Computed values

PBEsol+DMFT run on Fe5Al6 (Immm), +1% isotropic strain within the (010) plane finished: maximum long-time d-shell magnetic moment in the paramagnetic phase = 1.587 μB, largest instantaneous d-shell magnetic moment = 2.111 μB, quasiparticle mass renormalization = 2.636
HSE06 run on CaHfO3 (R-3) finished: me* = 0.49 m₀